Calculated properties

Crystal  Space group  Case  Functional  Remark  Result
Cr-Pd-Au compound CrPd2Au6  C2/m, monoclinic  (001) surface, 12.1 Å thick layer  r²SCAN  not the ground state  γ_surf 1.25 J m-2
GeSi5  C2, monoclinic  Ge_Si× defect (site 1 of 6), Ge-rich limit, 48-atom supercell  vdW-DF-cx  doubtful: it includes the strain energy of another functional's geometry  defect formation energy 0.08 eV
CuAsO4  I41md, tetragonal  (110) surface, 9.0 Å thick layer  PBEsol+DMFT  -  maximum dynamically screened moment of a d shell in the paramagnetic state 0.168 Bohr magnetons; largest instantaneous d-shell magnetic moment 0.991 Bohr magnetons
lanthanum copper bismuth oxide La3Cu2BiO8  P4mm, tetragonal  Au_Cu defect (site 1 of 2), sublattice concentration 1/4  r²SCAN  -  cell parameter a 4.013 angstrom; lattice parameter c 12.60 angstrom; average bond length at the dopant site (4 nearest neighbors) 2.063 angstrom; change in cell volume per atom 1.883 %
Co-Ni-Cu-Al compound CoNiCu3Al5  P4mm, tetragonal  -  LDA  -  N(E) within ~0.2 eV of EF 0.277 states/eV per atom; spin polarization near the Fermi level -12.16 %; maximum local spin moment 0.463 Bohr magnetons
sodium thorium phosphide Na2ThP2  P-3m1, trigonal  (10-11) surface, 10.1 Å thick layer  r2SCAN+D4+SOC  -  E_vac − E_VBM 3.57 eV
In2AsSb  I-42d  (110) surface, 6.7 Å film  GGA-PBEsol  -  E_vac − E_VBM 4.74 eV
Ba3Sr3Ir3Al2Ga  Cm, monoclinic  -  r²SCAN  -  average volume per atom 35.1 A^3/atom
niobium molybdenum arsenide NbMo3As6  Cm, monoclinic  B_i× defect, 30-site supercell  r2SCAN+SOC  -  N(E) within ~0.4 eV of EF 0.397 states/eV per atom
scandium indium aluminum oxide ScIn2AlO6  C2/m, monoclinic  As_O defect (3-fold site), sublattice concentration 1/24  HSE  -  energy of substitution 6.25 eV
cubic Laves phase TaCr2  -  Bi_Ta defect, sublattice concentration 1/8  LAK  -  N(E) within ~0.4 eV of EF 0.847 states/eV per atom
Sr-Au compound Sr2Au  Pnnm, orthorhombic  v_Sr× defect, 24-site supercell  r²SCAN  -  N(E) within ~0.4 eV of EF 0.583 states/eV per atom